Computed values

| Compound | Case | Functional | Remark | Quadrupole coupling C_Q of ¹⁷O [MHz] |
|---|---|---|---|---|
| a-InGaZnO4 cooled at a rate of 3 × 10¹² K/s | O atom (bonded to 2 Ga and 1 Zn; 3.57 Å from the defect) at an O vacancy (charge 0; the missing O was bonded to 1 In, 1 Ga and 1 Zn; nearest metals Ga at 1.5 Å, Zn at 1.8 Å, In at 1.8 Å, In at 3.4 Å and Zn at 3.4 Å) | HSE06 on r2SCAN geometries | such values missed their lab check; a learned potential made the glass | 4.66 |